Calculated properties

We ran r2SCAN on aluminum (space group Fm-3m, No. 225) (in uniaxial strain normal to (110), lateral lattice held) (remark: past the first instability in r2SCAN) and found that its bond length d of the most stretched Al–Al pair at a tensile strain of 18% is 3.328 Å, its bond length d of the most stretched Al–Al pair at a tensile strain of 21% is 3.412 Å, its bond length d of the most stretched Al–Al pair at a tensile strain of 24% is 3.497 Å, its bond length d of the most stretched Al–Al pair at a tensile strain of 27% is 3.581 Å, its bond length d of the most stretched Al–Al pair at a tensile strain of 30% is 3.666 Å and its bond length d of the most stretched Al–Al pair at a tensile strain of 33% is 3.751 Å.